Calculated properties

When Cmcm Y3Ge4(001)/Pna21 MgGeN2(010) is calculated with r2SCAN+rVV10, the shortest nearest-neighbor distance across the interface is 1.91 Å and the dipole-induced potential shift at the interface is -0.988 eV. We ran r2SCAN+rVV10 with HSE06 band edges on an I-4 ZnIn2Te4(001)/Pn-3m Cu2O(110) junction, coincidence cell 2 and found that its VBO (ZnIn2Te4 relative to Cu2O) is 0.391 eV and its CBO (ZnIn2Te4 relative to Cu2O) is -0.115 eV.